crystal & system & functional & length of the new Si-O bond in the product [Å] \\
\hline
α-cristobalite SiO$_{2}$(101) surface with 4.9 single silanol groups/nm² & reaction O-H* + SiMe(OMe)3 + H2O → O-SiMe(OMe)2* + MeOH + H2O (first ligand exchange), 1.63 nm² cell & r2SCAN+rVV10 & 1.64 \\